First-principles data

1. monoclinic ZrO2 [P21/c], defect pair of a Ge substitutional on Zr and a vacant Zr site, in the most stable geometry along its diffusion pathway: DFT-PBEsol (remark: a rival form or path lies close; not checked against measurements) relaxation volume in charge state -4 with the Fermi level at the valence band maximum 15.6 Å^3, relaxation volume ΔV_rel of the -4 charge state, Fermi energy at the conduction band edge 11.8 Å^3
2. Al2O3 [R-3c], corundum-type structure, in shear on (0001) along [-1100], other stresses relaxed: DFT-r2SCAN (remark: past the first instability in r2SCAN) minimum Al–O distance at maximum stress among atoms that are neighbors in the unstrained crystal 1.78 Å, length of the longest original Al–O bond at the stress maximum 2.38 Å
3. α-cristobalite SiO2(101) surface with 4.9 single silanol groups per nm², C atom (in C8H20MoN3; bonded to N and 3 C; one of 2 alike) of the adsorbed product of the step O-Mo(NtBu)2(NMe2)* + NH3 → O-Mo(NtBu)2(NH2)* + HNMe2 (earlier: Mo(NtBu)2(NMe2)2 binds at O-H and loses NMe2 as HNMe2), at a coverage of 0.61/nm²: HSE06 ΔSCF on r²SCAN+rVV10 geometries (remark: not checked against measurements; the product may have lower forms) core-level C 1s binding-energy shift (relative to C bonded to N and 3 C in gaseous Mo(NtBu)2(NMe2)2) 0.48 eV
4. clean Si(100)-p(2×2) with buckled dimers, one impact of a neutral 15 eV Ar atom, impact along the surface normal, target point offset 0.1 Å from the highest Si, initial lateral distances 0.10 Å to top Si and 1.82 Å to subsurface Si (1.4 Å deep), substrate temperature 0 K, depths referenced to the highest host atom, positive inward: r²SCAN molecular dynamics (remark: one trajectory, not a mean) distance from the projectile to the nearest atom at 1.3 fs 3.80 Å, distance from the projectile to the nearest atom at 8.9 fs 3.15 Å, distance from the projectile to the nearest atom at 16.7 fs 2.52 Å, distance from the projectile to the nearest atom at 24.9 fs 1.95 Å, distance from the projectile to the nearest atom at 32.5 fs 1.69 Å, distance from the projectile to the nearest atom at 36.9 fs 1.77 Å
5. bare Ru(0001) surface, reaction Ru(tmm)(CO)3 → Ru(tmm)(CO)2* + CO* (Ru(tmm)(CO)3 = tricarbonyl(trimethylenemethane)ruthenium) at a full inhibitor layer of pivalic acid (bound by tBuCOOH → C5H9O2* + ½ H2; 3.8 per nm²), less one molecule per cell,, 1.57 nm² supercell, gas pressure 10 Pa: transition-state theory on optB88-vdW//r²SCAN+rVV10 (remark: not checked against measurements; from a constrained structure, not a true saddle; the inhibitors move aside, over an unknown barrier; the rate leaves out the wait in a deeper state, so may be far too fast; the top may be a constrained point on the way into the layer; with estimated vibrations) log10 of net reaction events per site per second at 150 °C, disregarding competing reactions -2.8, log10 of net reaction events per site per second at 250 °C, disregarding competing reactions -2.6, log10 of net reaction events per site per second at 350 °C, disregarding competing reactions -2.4
6. Ge, Li in an interstitial position, charge state +1: DFT-PBEsol Li–Ge distance to the 4 nearest Ge neighbors 2.56 Å, d(Li–Ge) for the 5th–10th nearest Ge atoms 2.87 Å
7. substitutional S at the Cu site 1.0 Å below the Al-terminated θ-CuAl2(001) surface, relaxed S position: off-site: RPBE on rescaled rev-vdW-DF2 geometries (remark: the same calculation in rev-vdW-DF2 missed its lab check on pure metals; reference state: a host atom moved far off its site) segregation energy relative to the equivalent site 3.5 Å below the surface (negative if this site is favored) -2.39 eV
8. gaseous SiBr2I2, N2 bath gas at 100 Pa, reactant at 10 Pa: unimolecular rate theory on ωB97M(2)//PBE0-D3(BJ) (remark: the same calculation in ωB97M-V missed its lab check on main-group rates) log10 of the upper limit to the total single-step unimolecular decomposition rate in s⁻¹ at 100 °C -23.2, log10 of the upper limit to the total single-step unimolecular decomposition rate in s⁻¹ at 200 °C -15.3, log10 of the upper limit to the total single-step unimolecular decomposition rate in s⁻¹ at 300 °C -10.3, log10 of the upper limit to the total single-step unimolecular decomposition rate in s⁻¹ at 400 °C -6.9, lower bound on the temperature at which the total one-step unimolecular decomposition rate reaches 0.01 s⁻¹ 640 °C
9. one molybdenum atom incorporated on the iridium sublattice of IrSi at 0.8 Å below the silicon-terminated (011) face, lattice constants ordered b < a < c: r²SCAN+rVV10 on rescaled rev-vdW-DF2 geometries (remark: the same calculation in rev-vdW-DF2 missed its lab check on pure metals) E_f(Mo_Ir) with respect to solid Mo and Ir 1.67 eV, segregation energy relative to the equivalent site 3.5 Å below the surface (negative if this site is favored) 0.21 eV
10. the gas-phase ion-pair formation e⁻ + B(NMe2) → B⁺ + NMe2⁻ + e⁻: ωB97M-V//ωB97X-D3(BJ) (remark: not checked against measurements) thermochemical threshold at 0 K 13.03 eV
11. amorphous Ga-Zn oxide (Ga:Zn = 1:1), O atom (bonded to 1 Ga and 3 Zn; 2.99 Å from the defect) at interstitial H (charge +1; as a hydroxyl; nearest metals Ga at 2.4 Å, Ga at 2.6 Å, Zn at 2.6 Å, Zn at 2.6 Å and Zn at 2.6 Å): DFT-r2SCAN (remark: not checked against measurements; a learned potential made the glass; includes a lasting rearrangement of the glass; without the cell's charged background, about 0.2 eV higher per unit of positive charge; with the core hole its sign may differ) ΔEB(O 1s, initial state) with respect to the pristine-film O average 0.72 eV, defect-induced initial-state shift in the O 1s binding energy of the same atom 0.27 eV
12. missing O atom near the interface of an Al2O3 film on Al0.25Ga0.75N(0001), 0.8 Å inside the amorphous Al2O3 from interface 1, where it meets the Ga face (0001) of Al0.25Ga0.75N, site with bonds to 2 Al and 1 Ga: TASK (remark: one site in one model; a metastable level in HSE06; a nearby site is lower; a lower state of another sort isn't counted; a lower structure may be missing; the same calculation in HSE06 missed its lab check) Fermi level position above the Al0.25Ga0.75N VBM where the stable charge state changes between +2 and +1 1.93 eV
13. the gas-phase dissociative electron attachment e⁻ + MoCpCl2 → MoCpCl + Cl⁻: r²SCAN-D4//ωB97X-D3(BJ) (remark: not checked against measurements) thermochemical threshold at 0 K 0.46 eV
14. a-InGaZnO4 (low density, 5.53 g/cc), In atom (bonded to 6 O; 3.34 Å from the defect) at an O vacancy (charge +2; the missing O was bonded to 2 In and 1 Ga; nearest metals In at 2.5 Å, Ga at 3.0 Å, In at 3.0 Å, Zn at 3.1 Å and In at 3.3 Å): LAK on r²SCAN geometries (remark: such values missed their lab check, which had only other elements; a learned potential made the glass) ¹¹⁵In quadrupolar coupling constant C_Q -122 MHz
15. gas-phase ligand-exchange reaction WOCl4 + SiH(CH3)3 → WH(O)Cl3 + SiCl(CH3)3: transition-state theory with Eckart tunneling on r²SCAN-D4//ωB97X-D3(BJ) (remark: not checked against measurements) log10 rate constant (cm3 molecule-1 s-1, 100 °C, high-P limit) -23.0, log10 rate constant (cm3 molecule-1 s-1, 200 °C, high-P limit) -21.3, log10 rate constant (cm3 molecule-1 s-1, 300 °C, high-P limit) -20.2, log10 rate constant (cm3 molecule-1 s-1, 400 °C, high-P limit) -19.4
16. reaction GeCl2(NH3)(g) → GeCl2(g) + NH3(g): B2GP-PLYP-D3(BJ)//ωB97X-D3(BJ) (remark: not checked against measurements) bond dissociation energy (BDE) at 0 K 0.85 eV